Calculated properties

[r²SCAN+rVV10] Zn2SiO4 glass, reaction Si-O + NH3 → Si-NH2 + H-O of one molecule with one Si-O bond, molecule placed beside a representative 1.64 Å Si–O bond prior to reaction, attacked Si with 4 O neighbours, leaving O with 1 Si and 2 Zn at 121°, 125° to the bond (remark: a learned potential made the glass; other bonds change too): distance between the attacked Si and the leaving O = 1.63 Å, separation between the Si under attack and the incoming molecule's N = 3.29 Å, separation of the migrating hydrogen from the molecule-derived nitrogen = 1.02 Å, r(leaving O···transferred H) = 3.44 Å